Computed values

formula, case, theory, remark, result
a-SiO2 with an OH site density of 4.1 sites/nm², "pyrrole adsorbed, 1.45 nm² supercell, gas pressure 10 Pa", transition-state theory on optB88-vdW//r2SCAN+rVV10, not checked against measurements; one patch of a glass that a learned potential made; the reference surface relaxed to a lower form; the slab has a lower form, "log10 of the equilibrium fractional coverage by the intact molecule, ignoring reactions (250 °C) -2.9"
"amorphous Si3N4, surface groups: 4.3 NH2/nm² + 4.3 NH/nm²", "WF6 adsorbed, 1.16 nm² supercell, gas pressure 10 Pa", transition-state theory on ωB97M-V//r2SCAN+rVV10, not checked against measurements; one patch of a glass that a learned potential made; the adsorbed molecule has a nearly broken bond; the slab has a lower form, "log10 of the equilibrium fractional coverage by the intact molecule, ignoring reactions (250 °C) -3.3"
"W (110), bare", "bis(cyclopentadienyl)dimethylhafnium adsorbed on a full inhibitor layer of (dimethylamino)trimethylsilane (bound by SiMe3(NMe2) → SiC5H14N* + ½ H2; 2.0 per nm²), less one molecule per cell,, 1.48 nm² supercell, gas pressure 10 Pa", transition-state theory on optB88-vdW//r2SCAN+rVV10, not checked against measurements; with estimated vibrations, "log10 of the equilibrium fractional coverage by the intact molecule, ignoring reactions (250 °C) -0.2"
a-Al2O3 with an OH site density of 7.2 sites/nm², "MoO2Cl2 adsorbed on a full inhibitor layer of pivalic acid (bound by tBuCOOH + OH* → C5H9O2* + H2O; 3.6 per nm²), less one molecule per cell,, 1.11 nm² supercell, gas pressure 10 Pa", transition-state theory on ωB97M-V//r2SCAN+rVV10, not checked against measurements; one patch of a glass that a learned potential made; the slab has a lower form; with estimated vibrations, "log10 of the equilibrium fractional coverage by the intact molecule, ignoring reactions (400 °C) -5.8"
bare Ru(0001), "H2 adsorbed, 1.01 nm² cell, gas at 10 Pa", transition-state theory on rev-vdW-DF2//r2SCAN+rVV10, this method missed its lab check on desorption; the adsorbed molecule has a nearly broken bond, "log10 of the equilibrium fractional coverage by the intact molecule, ignoring reactions (250 °C) -5.0"
a-HfO2 with an OH site density of 6.7 sites/nm², "tricarbonyl(trimethylenemethane)ruthenium adsorbed on a full inhibitor layer of bis(dimethylamino)dimethylsilane (bound by SiMe2(NMe2)2 + H* → SiC4H12N* + C2H7N; 1.7 per nm²), less one molecule per cell,, 1.19 nm² supercell, gas pressure 10 Pa", transition-state theory on ωB97M-V//r2SCAN+rVV10, not checked against measurements; one patch of a glass that a learned potential made; with estimated vibrations, "log10 of the equilibrium fractional coverage by the intact molecule, ignoring reactions (250 °C) -3.8"
"TiN (100), bare", "HfCl4 adsorbed on a full inhibitor layer of butanal (bound by butanal → C4H7O* + ½ H2; 5.6 per nm²), 1.78 nm² supercell, gas pressure 10 Pa", transition-state theory on rev-vdW-DF2//r2SCAN+rVV10, not checked against measurements; its electronic state is in doubt; with estimated vibrations, "log10 of the equilibrium fractional coverage by the intact molecule, ignoring reactions (250 °C) -10.0"